First-principles data

cubic barium stannate (Pm-3m) by mTASK → calculated excess of the least direct gap over the band gap in mTASK 0.48 eV